Simulation summary

| Formula | Space group | Case | Method | Remark | Energy of formation [eV/atom] | lab value |
|---|---|---|---|---|---|---|
| CrZrN2 | P-3m1 | - | PBE | not the ground state; doubtful: it includes the strain energy of another functional's geometry | -0.9 | - |
| Mo4S3 | R-3m | - | r²SCAN+rVV10 | doubtful: it includes the strain energy of another functional's geometry | -0.2 | - |
| ordered W0.75Mo0.25Ge0.25Si1.75 | I4mm | - | PBEsol | doubtful: it includes the strain energy of another functional's geometry | -0.4 | - |
| CuBa2S3 | P-6 | - | PET-OMat-S (machine-learned potential) | - | -1.1 | - |
| ZrSiO4 | P4/nbm | - | LDA | doubtful: it includes the strain energy of another functional's geometry | -3.5 | ZrSiO4 (zircon, I41/amd): formation enthalpy -2033.4 kJ/mol (298 K) |
| ordered WSSe0.75Te0.25 | Pm | - | r²SCAN+rVV10 | - | -0.7 | - |
| MgNa2SiO4 | C222_1 | - | r²SCAN | - | -2.7 | - |
| Zn2MgO3 | Cm | Cm atomic arrangement with 44% mixed pairs | MACE-MPA-0 (machine-learned potential) | - | -2.0 | - |